| crystal | space group | functional | result |
|---|---|---|---|
| Ru3P2 | P-3m1, No. 164 | r2SCAN meta-GGA | lattice constant a 3.791 Å; lattice constant c 5.526 Å; density 8.815 g/cm³; mean distance to the nearest neighbour 2.319 Å; mean distance from P to its 7 nearest neighbours 2.398 Å |
| Pd4Nb | I4/m, No. 87 | r2SCAN meta-GGA | lattice constant a 6.300 Å; lattice constant c 3.853 Å; density 11.26 g/cm³; mean distance to the nearest neighbour 2.757 Å; mean distance from Nb to its 12 nearest neighbours 2.780 Å |